Calculated properties

With r²SCAN with semicore states, we obtain for an O atom (bonded to 2 In and 1 Ga at 1.83 to 2.17 Å) (the lower in coupling of 2 such) in amorphous ternary oxide containing indium and gallium in a mole ratio of 3 to 1 (undefected host, quenched structure no. 2) (remark: such values missed their lab check; a learned potential made the glass) a ¹⁷O quadrupolar coupling constant C_Q of 4.61 MHz.
With ωB97X-D3(BJ), we obtain for the transition state of the gas-phase silylation Rh(C2H4)2(acac) + Si2H6 → Rh(C2H4)2(SiH3) + SiH3OC(CH3)(CHC(CH3)(O)) (singlet path, step 1 of 2; acac: acetylacetonate) a r_Si–O (bond formed during the reaction) of 2.87 Å and a Si-O MBO (bond formed on reaction) of 0.00.
Calculations on Ir(CH<sub>2</sub>CHCH<sub>2</sub>)* + H* -> Ir* + CH<sub>3</sub>CHCH<sub>2</sub>* on iridium(111) with rev-vdW-DF2 (remark: this method puts whole depositions too far uphill) yield a reaction energy relative to isolated adsorbed species, without coadsorbate interactions of 0.93 eV.
With LDA, we obtain for polar orthorhombic (Pca21) HfO2 with Ca on 3.12% of the cation sites and compensating vacancies on 1.56% of the O sites (clamped to the polar phase's (001) plane at 0% biaxial strain, in its own lowest orientation, one quasi-random Hf31CaO63 cell) (remark: not checked against measurements) an energy relative to the polar orthorhombic Pca2_1 film of 0.0 meV per formula unit.
Calculations on a La<sub>Hf</sub> center in hafnium(IV) silicate (HfSiO<sub>4</sub>) (space group I4<sub>1</sub>/amd) with r²SCAN (remark: this charge state isn't settled) yield a nearest-neighbour La–O distance, charge state +1 of 2.23 Å and a La dopant offset from the lattice site at q = +1 of 0.24 Å.
Calculations on CCHCHCCHO* → CHCCHCHC* + O* on Rh(211) with harmonic transition-state theory on rev-vdW-DF2 (remark: this method missed its lab check on barriers) yield a log10 of the rate constant of the forward reaction in s⁻¹ at 200 °C of 4.6, a log10 of the rate constant of the forward reaction in s⁻¹ at 300 °C of 6.0, a log10 of the rate constant of the forward reaction in s⁻¹ at 400 °C of 7.0 and a log10 of the reverse rate constant in s⁻¹ at 300 °C, per site at unit coverages of 2.7.
Calculations on Se on Si's site next to interstitial H in diamond cubic Si (space group Fd-3m) (net spin 0 μB at charge +1 and 1 μB at charge 0) with HSE06 + one-dimensional multiphonon theory (remark: depends on the cell's size; from an extrapolated curve; near or past the s-wave limit, so it only shows fast capture; such values missed their lab check badly, and real capture can be far faster) yield an electron-capture cross section of the +1 charge state at 300 K, direct multiphonon process of 1.8e-13 cm², an electron-capture cross section of the +1 charge state at 150 K, direct multiphonon process of 4e-13 cm², an electron-capture cross section of the +1 charge state at 450 K, direct multiphonon process of 1e-13 cm², a direct multiphonon rate coefficient for electron capture at T = 300 K into the defect with initial charge q = +1 of 3.7e-06 cm³/s and a thermal activation energy of σ<sub>n</sub> near 300 K, electron capture at q = +1 of -0.03 eV.
With HSE06-D3(BJ)//r²SCAN+rVV10, we obtain for the reaction O-H* + Ti(NMe2)4 → O-Ti(NMe2)3* + HNMe2 (first ligand exchange) on hydroxylated monoclinic ZrO2(-111), with 4.5 bridging OH per nm² (1.33 nm² cell) (remark: not checked against measurements) a ΔE<sub>ads</sub> before reaction (negative if bound) of -1.97 eV, an overall reaction energy, from separated reactants to separated products of -1.99 eV, an energy of reaction from isolated reactants to isolated products, at the best site identified of -3.28 eV, a ΔE<sub>rxn</sub> from the separated reactants to the adsorbed products, prior to desorption of -2.02 eV and an energy cost of desorbing the gaseous product from the surface of 0.03 eV.
With DD-PBE0 on HSE06 geometries, we obtain for a V<sub>Ga</sub>-Ge<sub>Ga</sub> pair in wurtzite gallium mononitride (space group P6<sub>3</sub>mc) (charge +1, spin 3/2, about C1 symmetry, nucleus: Ge with 4 N at 1.81 to 1.90 Å, part of the defect, 5.13 Å from the atom with the most spin) (remark: the ground state is unsure; the isotropic part lacks core polarization) an isotropic ⁷³Ge hyperfine constant of 0.98 MHz and a uniaxial part (A∥ − A<sub>iso</sub>)/2 of the Ge-73 hyperfine tensor of -0.02 MHz.
Calculations on yttrium-doped tetragonal Hf<sub>0.5</sub>Zr<sub>0.5</sub>O<sub>2</sub> (space group P42/nmc) with Y on 6.25% of its cation sites and compensating vacancies on 1.56% of its O sites (in-plane lattice fixed to the polar phase's (111) plane at +2% biaxial strain, most stable orientation of this phase, one Hf<sub>15</sub>Zr<sub>15</sub>Y<sub>2</sub>O<sub>63</sub> special quasirandom structure) with r²SCAN (remark: the same calculation in r2SCAN+rVV10 missed its lab check; the tetragonal cell is distorted, and is tetragonal only on average) yield an energy relative to the polar orthorhombic Pca2_1 film of 7.8 meV per formula unit.
With HSE06 on r²SCAN+rVV10 geometries, we obtain for the zinc-blende phase of AlN in which zinc substitution for 12.5% of the cations is compensated by vacancies on 4.17% of the nitrogen sublattice (σ = 0, single SQS configuration, Al<sub>42</sub>Zn<sub>6</sub>N<sub>46</sub>) (remark: this method missed its lab check) a calculated bandgap (counting any defect levels) of 2.04 eV.
With harmonic transition-state theory on rev-vdW-DF2, we obtain for the reaction Mo((CH3)3CN)* → Mo(CH3C(CH2)(CH3)N)* + H* on Si-terminated hexagonal MoSi2(10-11) (remark: this method missed its lab check on barriers) a log10 of the rate constant of the forward reaction in s⁻¹ at 200 °C of -4.2, a log10 of the rate constant of the forward reaction in s⁻¹ at 300 °C of -1.4, a log10 of the rate constant of the forward reaction in s⁻¹ at 400 °C of 0.6 and a log10 of the reverse rate constant in s⁻¹ at 300 °C, per site at unit coverages of -2.2.
With PBE0-D3(BJ) on r²SCAN+rVV10 geometries, we obtain for the reaction Si-F + NH3 → Si-NH2 + HF of one molecule with one Si-F bond in FSG (SiOF) with 7 at.% F (modeled as Si<sub>36</sub>F<sub>8</sub>O<sub>68</sub>) (at one 1.58 Å bond picked for a low transition state, with the attacked Si bonded to F at 1.58, O at 1.60, O at 1.61 and O at 1.62 Å, and the leaving F to Si at 1.58 Å, the 2nd of 2 such) (remark: the glass is a bond-switching model) a calculated E<sub>g</sub> (Γ point, unreacted cell without the molecule) of 8.45 eV, a calculated E<sub>g</sub>(Γ) of the cell in the reactant complex of 8.04 eV and a calculated cell bandgap at the Γ point after the reaction of 6.89 eV.
With rev-vdW-DF2, we obtain for the elementary step HCN* → CN* + H* at the Co/Si-terminated (100) surface of CoSi (remark: not checked against measurements) a reaction energy relative to isolated adsorbed species, without coadsorbate interactions of 0.12 eV.
Calculations on Rh on Hf's site in monoclinic HfO2 (space group P21/c) with DD-RSH-CAM (remark: the carriers may be the host's own; a charge may not be stable; a further charge may be stable) yield a highest stable charge state of 3 e.
With PBEsol, we obtain for the band of the rock of CH3 bonded to Si (mixed with the antisymmetric Si-C stretch of CH3 bonded to Si; the 3rd highest in wavenumber of 3 such; 2 modes per cell) at the reacting site after the step SiMe3(NMe2) → SiMe3* + NMe2* on clean α-Al<sub>2</sub>O<sub>3</sub>(0001) surface (in-plane cell area of 1.4 nm²) (remark: such values missed their lab check in r2SCAN+rVV10; the product may have lower forms) an intensity-weighted band center in the harmonic approximation of 691 cm^-1.
Calculations on polar orthorhombic (Pca21) Hf0.5Zr0.5O2 with N on 1.56% of the anion sites and F on 1.56% of the anion sites (σ = 0, single SQS configuration, Hf<sub>16</sub>Zr<sub>16</sub>O<sub>62</sub>NF) with r²SCAN+rVV10 yield an effective coordination number around Hf of 6.8, an average bond length of Hf of 2.135 Å, an effective coordination number around Zr of 6.7, an average bond length of Zr of 2.145 Å, an effective coordination number around O of 3.4 and an average bond length of O of 2.138 Å.
Calculations on an O vacancy near the Si(001)/SiO<sub>2</sub> boundary (model no. 2) (in the amorphous SiO<sub>2</sub>, 0.2 Å away from interface 1) with TASK (remark: one site in one model; one charge is only metastable; the same calculation in HSE06 missed its lab check) yield a Fermi energy relative to the Si VBM at which charge states +2 and +1 are equally stable of -0.60 eV, a Fermi energy relative to the Si VBM at which charge states +2 and 0 are equally stable of -1.49 eV and a Fermi energy relative to the Si VBM at which charge states +1 and 0 are equally stable of -2.39 eV.
Calculations on a surface O atom (bonded to Si, and to Si of the adsorbate; 0.4 Å below the adsorbate-free surface's top heavy atom) beside the adsorbed product of the step O-Si(OEt)3* + H2O → O-Si(OH)(OEt)2* + EtOH (earlier: Si(OEt)4 binds at O-H and loses OEt as EtOH) on non-crystalline SiO<sub>2</sub> carrying 4.1 OH per nm² of surface (surface coverage 0.69 nm⁻²) with PBEsol ΔSCF on r²SCAN+rVV10 geometries (remark: its lab check passed, but had no case like this; one small patch, and a learned potential made the glass; the surface is metastable, as it has a lower form; the product may have lower forms) yield an O 1s binding energy (referenced to the vacuum level of the adsorbate-free surface, calibrated to one measured line) of 537.94 eV and an O 1s relative binding energy (substrate line set to zero) of -0.22 eV.
With HSE06, we obtain for Mo-site Mn paired with a neighbouring Se vacancy in free-standing ML 2H-MoSe<sub>2</sub> (remark: a hybrid suits the metal reservoir poorly; a lower bound, as the guest's own compounds aren't counted; not checked against measurements) an E^f[D^0] at the Mo-rich limit, with α-Mn as the Mn reservoir of 2.76 eV and an E^f[D^0] at the Se-rich limit, with α-Mn as the Mn reservoir of 1.60 eV.
With PBE0-D3(BJ)//ωB97X-D3(BJ), we obtain for the gas-phase dissociation Al(MeCp)Me → Al(MeCp) + CH3 (remark: not checked against measurements) a ΔE<sub>diss</sub>(0 K) of 1.13 eV.
With PBEsol + Boltzmann transport with a constant relaxation time, we obtain for D0a NbNi<sub>3</sub> (r2SCAN-relaxed structure, a < c < b) (remark: the same calculation in r2SCAN missed its lab check on Hall coefficients for a constant mean free path; a component's sign depends on the scattering that is assumed; so anisotropic that a polycrystal's value can lie far from the mean) an ordinary low-field Hall coefficient R<sub>H</sub> for B ∥ a at 295 K (negative for electrons) of 7.38 ×10⁻¹⁰ m³/C, an ordinary low-field Hall coefficient R<sub>H</sub> for B ∥ b at 295 K (negative for electrons) of 5.29 ×10⁻¹⁰ m³/C, an ordinary weak-field Hall coefficient at 295 K with the field along the c axis (negative for electron-like carriers) of 2.44 ×10⁻¹⁰ m³/C and an ordinary Hall coefficient R<sub>0</sub> in the weak-field limit at 295 K, averaged over directions (negative for electron-like carriers) of 5.03 ×10⁻¹⁰ m³/C.
Calculations on YNi<sub>4</sub>P<sub>2</sub> (space group P4<sub>2</sub>/mnm) (relaxed using the r2SCAN functional) with r²SCAN with spin–orbit coupling + Boltzmann transport with a constant relaxation time (remark: the same calculation in r2SCAN missed its lab check on Hall coefficients for a constant mean free path) yield an ordinary low-field Hall coefficient R<sub>H</sub> for B ∥ a at 295 K (negative for electrons) of 3.53 ×10⁻¹⁰ m³/C, an ordinary weak-field Hall coefficient at 295 K with the field along the c axis (negative for electron-like carriers) of 9.20 ×10⁻¹⁰ m³/C and an ordinary Hall coefficient R<sub>0</sub> in the weak-field limit at 295 K, averaged over directions (negative for electron-like carriers) of 5.42 ×10⁻¹⁰ m³/C.
Calculations on the decomposition step of surface-bound cyclic CH<sub>2</sub>CH<sub>2</sub>CH<sub>2</sub>CH<sub>2</sub>CH<sub>2</sub>CH<sub>2</sub>CH<sub>2</sub>CH<sub>2</sub> to cyclic CH<sub>2</sub>CH<sub>2</sub>CH<sub>2</sub>CH<sub>2</sub>CH<sub>2</sub>CH<sub>2</sub>CH<sub>2</sub>CH plus adsorbed H on Ru(0001) with harmonic transition-state theory on RPBE//rev-vdW-DF2 (remark: the reactant is unbound in this method, so this means little) yield a log10 of the rate constant of the forward reaction in s⁻¹ at 200 °C of 4.0, a log10 of the rate constant of the forward reaction in s⁻¹ at 300 °C of 5.5 and a log10 of the rate constant of the forward reaction in s⁻¹ at 400 °C of 6.6.